First-principles data

Na2H2OSe (No. 6) by LDA => lattice constant a 3.671 Å, lattice constant b 4.018 Å, lattice constant c 5.997 Å, density 2.725 g/cm³, mean distance to the nearest neighbour 1.573 Å, β of the conventional cell 99.98 °
Ca2HfZrO6 (No. 225) by PBEsol => lowest optical phonon at the zone centre (negative if imaginary) -235.1 cm⁻¹